Compound  Space group  System  Theory  Remark  E_surf [J/m^2]
Sc5BiTe4  Immm  (010) surface, 11.7 Å film  DFT-r2SCAN  -  0.31
CuO6Ta2(1 0 0) slab  Imm2, no. 44  thickness t = 8.5 Å  DFT-r2SCAN  -  1.13
ScPdIn2  C2/m  (110) surface, 6.7 Å film  r2SCAN+D3(BJ)  doubtful: it includes the strain energy of another functional's geometry  1.34
B2Ba2CdO6(1 0 0) slab  C2/m, no. 12  thickness t = 12.7 Å  r2SCAN+D3(BJ)+SOC  -  0.97
HfIn4Zr5(1 1 0) slab  P4/mmm, no. 123  thickness t = 8.8 Å  DFT-PBEsol  -  1.51
Co2Ga4RuY(10-10) slab  R-3m, no. 166  thickness t = 3.5 Å  DFT-HSE06  doubtful: it includes the strain energy of another functional's geometry  1.29
AuHfNTi(0 0 1) slab  Cmcm, no. 63  thickness t = 8.6 Å  DFT-PBEsol  -  1.95
IrBiO4  P21/c  (001) surface, 7.3 Å film  vdW-DF-cx  doubtful: it includes the strain energy of another functional's geometry  1.09
Fe2Pt3(1 0 0) slab  Fdd2, no. 43  thickness t = 9.2 Å  PET-OMat-S (machine-learned potential)  -  1.44
Y2Se3  C2/c  (010) surface, 18.0 Å film  DFT-r2SCAN  -  0.48
Hg3SSe2(0 1 0) slab  Cc, no. 9  thickness t = 19.3 Å  HSEsol  doubtful: it includes the strain energy of another functional's geometry  0.22
Bi2Pd(1 1 0) slab  Fm-3m, no. 225  thickness t = 9.5 Å  PET-MAD-S 1.6 (machine-learned potential)  -  0.45
Pt3O4  Pm-3n  (111) surface, 8.1 Å film  DFT-r2SCAN  -  1.74
CaCu2In(0 0 1) slab  Pmma, no. 51  thickness t = 21.5 Å  HISS  doubtful: it includes the strain energy of another functional's geometry  0.69
Mg2SSe(1 1 0) slab  I-42d, no. 122  thickness t = 12.3 Å  DFT-PBEsol  -  0.56
GaN2Sc(10-10) slab  R-3m, no. 166  thickness t = 3.6 Å  DFT-r2SCAN  -  1.87